First-principles data

We ran HSE06 hybrid DFT on a (01-12)-oriented ordered Zr$_{0.5}$Ti$_{0.5}$F$_3$ surface [R-3m, #166] (F termination above ZrTiF$_4$, from the bulk band edges) and found that its electron affinity is 2.52 eV.
When a (010)-oriented ordered Mg$_{0.875}$Cd$_{0.0625}$Zn$_{0.0625}$O surface [Pmmm, #47] (Mg$_3$CdO$_4$ termination above Mg$_4$O$_4$, from the bulk band edges) is calculated with HSE06 hybrid DFT, the electron affinity is 0.21 eV.
Experiment gives SnS2 (P-3m1) an electron affinity of 4.2 eV. When the (111) facet of tin(IV) sulfide (SnS$_2$) [Fd-3m, #227] (a half layer of Sn termination above 4 S, from the bulk band edges) is calculated with r2SCAN meta-GGA, the electron affinity is 4.87 eV.
We ran HSE06 hybrid DFT on a (001)-oriented SrAg$_2$NiF$_6$ surface [P2$_1$/c, #14] (F termination above 2 Ag, from the bulk band edges) and found that its electron affinity is 3.47 eV.
When the (001) surface of La2SnO5 [Pnma] (ending in O over O and Sn, from the bulk band edges) is calculated with HSE06 hybrid DFT, the electron affinity is 2.14 eV.
We ran r2SCAN meta-GGA on a (101)-oriented scheelite lutetium orthoniobate surface [I4$_1$/a, #88] (O termination above Lu, from the bulk band edges) and found that its electron affinity is 1.79 eV.
We ran r2SCAN meta-GGA on a (20-1)-oriented Zn$_3$Mn$_3$O$_8$ surface [C2/m, #12] (Zn termination above Zn and O, from the bulk band edges) and found that its electron affinity is 4.73 eV.
When a (100)-oriented K$_2$SnCl$_4$·H$_2$O surface [Pnma, #62] (2 Cl termination above H, Sn, HO and 2 K, from the bulk band edges) is calculated with HSE06 hybrid DFT, the electron affinity is 1.96 eV.
We ran r2SCAN meta-GGA on the (010) surface of Cs2Zn(N3)4 [Pca21] (ending in Cs (out of Cs2N2) over half a plane of N, half a plane of N, half a plane of N, CsN2 (out of Cs2N2) and N, from the bulk band edges) and found that its electron affinity is 0.34 eV.
We ran HSE06 hybrid DFT on a (31-42)-oriented Sr$_6$YRh(BO$_3$)$_6$ surface [R-3, #148] (Sr (out of Sr$_2$BO) termination above O, a half layer of O, a half layer of O, SrBO (out of Sr$_2$BO) and SrB$_2$O$_3$, from the bulk band edges) and found that its electron affinity is 1.51 eV.
We ran r2SCAN+rVV10 on a (001)-oriented AgInAl$_4$Te$_8$ surface [C2, #5] (Te termination above AgAl, from the bulk band edges) and found that its electron affinity is 5.09 eV.
As measured, the (100) surface of GaAs (F-43m) has an electron affinity of 4 eV (single crystal, (100) face, photoemission yield spectroscopy). When a (100)-oriented zinc-blende gallium(III) arsenide surface [F-43m, #216] (a half layer of Ga termination above As, from the bulk band edges) is calculated with r2SCAN meta-GGA, the electron affinity is 3.84 eV.